Within r2SCAN+rVV10, Mg$_4$TeSe$_3$ [R-3m] is found to have a ΔH$_f$ of -1.33 eV/atom.
Zn$_3$Be$_{12}$GeSe$_{16}$ [R3m] (no spin) was studied in r2SCANh, where its ΔH$_f$ equals -0.82 eV/atom.
Within DFT (r2SCAN), Pt$_2$PbSn$_3$ [Pn-3m] is found to have a ΔH$_f$ of -0.36 eV/atom.
Sn14Te13S [R-3] was studied in HSEsol, where its ΔH$_f$ equals -0.27 eV/atom.
Within DFT (r2SCAN), Zn5O4F2 [Pmn21] is found to have a ΔH$_f$ of -1.88 eV/atom.
Nd$_5$B$_4$C$_4$S$_5$ [Cmce] was studied in r2SCAN+rVV10, where its ΔH$_f$ equals -1.36 eV/atom.
γ′-divanadium pentoxide was studied in DFT (r2SCAN), where its ΔH$_f$ equals -2.46 eV/atom. When V2O5 (Pmmn) is measured, the formation enthalpy is -373 kcal/mol (298 K).
Within DFT (r2SCAN), TlLa$_3$Hf$_5$Se$_3$S$_{10}$ [C2/m] is found to have a ΔH$_f$ of -1.93 eV/atom.
Within DFT (r2SCAN), Sc6Pd6CuAl16 [Fm-3m] is found to have a ΔH$_f$ of -0.71 eV/atom.
Cs2AgVTe4 [Fddd] was studied in r2SCAN+rVV10, where its ΔH$_f$ equals -0.75 eV/atom.
Within HSEsol, In$_3$SbO$_7$ [P-1] is found to have a ΔH$_f$ of -1.60 eV/atom.
Within HSE06+D3, PbPdO$_3$ [R-3] is found to have a ΔH$_f$ of -0.58 eV/atom.